Simulation summary

uncovered TiN(100) compared with amorphous SiO2 having an OH density of 4.1 nm⁻², initial uptake of dicarbonyl(methylcyclopentadienyl)(nitrosyl)molybdenum after the inhibitor butanethiol (100 Pa; a layer with a one-molecule gap in each cell wherever it stays), at 10 Pa precursor by transition-state theory on rev-vdW-DF2//r2SCAN+rVV10 (no better than guessing on published processes) (remark: this method missed its lab check on sticking probabilities; first steps on ideal surfaces, not a film's selectivity; one patch of a glass that a learned potential made; the limits are for a further step that takes 1 s or no time; the slab has a lower form; this approach missed its lab check on selectivity; uptake on TiN(100) is rough) → lower limit of log10 of the uptake rate on TiN(100) over that on SiO2 (250 °C) -12.9, lower limit of log10 of the uptake rate on TiN(100) over that on SiO2 (350 °C) -12.2, upper limit of log10 of the uptake rate on TiN(100) over that on SiO2 (250 °C) -11.7, upper limit of log10 of the uptake rate on TiN(100) over that on SiO2 (350 °C) -10.2